BaPtAu11 [C2/m, monoclinic]; r²SCAN; avg. Bader vol. (Ba): 23.2 Å³; avg. Bader vol. (Pt): 18.1 Å³; avg. Bader vol. (Au): 19.3 Å³
Y3Rh2Ag [P4/mmm, tetragonal]; r²SCAN; avg. Bader vol. (Y): 15.4 Å³; avg. Bader vol. (Rh): 26.6 Å³; avg. Bader vol. (Ag): 28.0 Å³
Li3Sc3ZrS8 [R-3m]; r²SCAN; avg. Bader vol. (Li): 3.8 Å³; avg. Bader vol. (Sc): 10.0 Å³; avg. Bader vol. (Zr): 12.1 Å³; avg. Bader vol. (S): 29.4 Å³
YAuAl3 [Pnma, orthorhombic]; r²SCAN; avg. Bader vol. (Y): 17.0 Å³; avg. Bader vol. (Au): 35.3 Å³; avg. Bader vol. (Al): 14.8 Å³
AgBiZrS4 [Imma, orthorhombic]; r²SCAN; avg. Bader vol. (Ag): 23.6 Å³; avg. Bader vol. (Bi): 21.4 Å³; avg. Bader vol. (Zr): 12.8 Å³; avg. Bader vol. (S): 28.1 Å³
Ba3MnTa4O15 [P4/mbm, tetragonal]; r²SCAN+U; avg. Bader vol. (Ba): 22.1 Å³; avg. Bader vol. (Mn): 6.7 Å³; avg. Bader vol. (Ta): 9.0 Å³; avg. Bader vol. (O): 13.3 Å³
LaSc3Al8 [P3m1, trigonal]; r²SCAN; avg. Bader vol. (La): 22.8 Å³; avg. Bader vol. (Sc): 13.2 Å³; avg. Bader vol. (Al): 21.0 Å³
ScAg2Al [Fm-3m, cubic]; r²SCAN; avg. Bader vol. (Sc): 11.1 Å³; avg. Bader vol. (Ag): 22.7 Å³; avg. Bader vol. (Al): 14.1 Å³
CuAg8 [I4/mmm, tetragonal]; r²SCAN; avg. Bader vol. (Cu): 12.5 Å³; avg. Bader vol. (Ag): 17.2 Å³
Co2Ni5Pt2 [C2/m, monoclinic]; r²SCAN; avg. Bader vol. (Co): 10.1 Å³; avg. Bader vol. (Ni): 10.6 Å³; avg. Bader vol. (Pt): 16.6 Å³
La6FeAg2 [P2_1/c, monoclinic]; r²SCAN; avg. Bader vol. (La): 30.9 Å³; avg. Bader vol. (Fe): 21.8 Å³; avg. Bader vol. (Ag): 37.7 Å³
HfTi2 [Cmcm, orthorhombic]; r²SCAN; avg. Bader vol. (Hf): 23.9 Å³; avg. Bader vol. (Ti): 16.6 Å³
Ag2GaBO4 [I-4, tetragonal]; r²SCAN; avg. Bader vol. (Ag): 17.0 Å³; avg. Bader vol. (Ga): 8.1 Å³; avg. Bader vol. (B): 1.2 Å³; avg. Bader vol. (O): 11.7 Å³
EuSb2O4Cl [P4/mmm]; r²SCAN; avg. Bader vol. (Eu): 14.2 Å³; avg. Bader vol. (Sb): 17.8 Å³; avg. Bader vol. (O): 12.9 Å³; avg. Bader vol. (Cl): 26.6 Å³
PdCuIn4 [I422, tetragonal]; r²SCAN; avg. Bader vol. (Pd): 19.4 Å³; avg. Bader vol. (Cu): 15.0 Å³; avg. Bader vol. (In): 21.2 Å³
La2PdScO6 [C2/m, monoclinic]; r²SCAN; avg. Bader vol. (La): 18.4 Å³; avg. Bader vol. (Pd): 12.2 Å³; avg. Bader vol. (Sc): 8.0 Å³; avg. Bader vol. (O): 12.6 Å³
Ti8InSb2 [C2/m]; r²SCAN; avg. Bader vol. (Ti): 14.9 Å³; avg. Bader vol. (In): 26.9 Å³; avg. Bader vol. (Sb): 29.4 Å³
Hf2Zn [I4/mmm]; r²SCAN; avg. Bader vol. (Hf): 18.4 Å³; avg. Bader vol. (Zn): 20.3 Å³
TiTaInC [P-6m2, hexagonal]; r²SCAN; avg. Bader vol. (Ti): 10.1 Å³; avg. Bader vol. (Ta): 14.7 Å³; avg. Bader vol. (In): 23.5 Å³; avg. Bader vol. (C): 12.3 Å³
YSeCl [Pmmn, orthorhombic]; r²SCAN+rVV10; avg. Bader vol. (Y): 14.8 Å³; avg. Bader vol. (Se): 36.1 Å³; avg. Bader vol. (Cl): 34.2 Å³
Ag5Sn [C2, monoclinic]; r²SCAN; avg. Bader vol. (Ag): 17.9 Å³; avg. Bader vol. (Sn): 20.0 Å³
Cs2CaYbBi2 [P-4m2, tetragonal]; r²SCAN+rVV10; avg. Bader vol. (Cs): 45.1 Å³; avg. Bader vol. (Ca): 17.1 Å³; avg. Bader vol. (Yb): 22.7 Å³; avg. Bader vol. (Bi): 66.1 Å³
CaMg2AsN [P4/mmm, tetragonal]; r²SCAN; avg. Bader vol. (Ca): 12.2 Å³; avg. Bader vol. (Mg): 6.3 Å³; avg. Bader vol. (As): 40.2 Å³; avg. Bader vol. (N): 20.4 Å³
Rb2Ce3S6 [C2/m, monoclinic]; r²SCAN+rVV10; avg. Bader vol. (Rb): 29.1 Å³; avg. Bader vol. (Ce): 19.8 Å³; avg. Bader vol. (S): 35.1 Å³